Calculated properties

We ran r2SCAN-L on a neutral S vacancy (site 1 of 10) in Nb4MoS10 (R3m) (45-atom cell, from the pure elements) (remark: doubtful: it includes the strain energy of another functional's geometry) and found that its E_f is 2.32 eV.

When a neutral La vacancy defect (12-fold site) in tetragonal La3PdIn11 (P4/mmm, no. 123) (vs. pure elements, 30 atoms/cell) is calculated with DFT (PBEsol), the E_f is 2.87 eV.

When a neutral Se vacancy defect in orthorhombic TiMo3S6Se2 (Pmm2, no. 25) (vs. pure elements, 48 atoms/cell) is calculated with rev-vdW-DF2 (remark: doubtful: it includes the strain energy of another functional's geometry), the E_f is 2.85 eV.

We ran r2SCAN meta-GGA on a neutral Cu vacancy defect (site 1 of 3) in η2-AlCu (aluminum-rich, 30 atoms/cell) and found that its E_f is 0.69 eV.

When a neutral C vacancy (site 3 of 3) in Ta5Ti3C8 (C2/m) (32-atom cell, from the pure elements) is calculated with r2SCAN meta-GGA, the E_f is 0.92 eV.

When a neutral O interstitial in orthorhombic ordered In0.5Ga0.5P0.75As0.25 (Amm2, no. 38) (vs. pure elements, 32 atoms/cell) is calculated with HSE06 hybrid DFT (remark: doubtful: it includes the strain energy of another functional's geometry), the E_f is -1.44 eV.

We ran DFT-LDA on a neutral Se vacancy defect in orthorhombic ordered ScSe0.25S0.75 (Cmmm, no. 65) (vs. pure elements, 32 atoms/cell) (remark: doubtful: it includes the strain energy of another functional's geometry) and found that its E_f is 3.99 eV.

We ran DFT (PBEsol) on a neutral Au antisite on the Mg site in rhombohedral MgScAu4Zn2 (R-3m, no. 166) (vs. pure elements, 32 atoms/cell) and found that its E_f is 1.43 eV.

We ran r2SCAN meta-GGA on a neutral Co vacancy in CoPt4 (I4/mmm) (25-atom cell, Co-rich) and found that its E_f is 1.52 eV.

When neutral interstitial In in rhombohedral InAl5As6 (R3, no. 146) (vs. pure elements, 24 atoms/cell) is calculated with r2SCAN meta-GGA, the E_f is 3.93 eV.

We ran r2SCAN meta-GGA on a neutral O interstitial in hexagonal Ta4Rh3 (P6/mmm, no. 191) (tantalum-rich, 28 atoms/cell) and found that its E_f is -2.77 eV.

When a neutral H interstitial in trigonal Ra2MnF6 (P-3m1, no. 164) (vs. pure elements, 27 atoms/cell) is calculated with DFT (PBEsol), the E_f is 2.64 eV.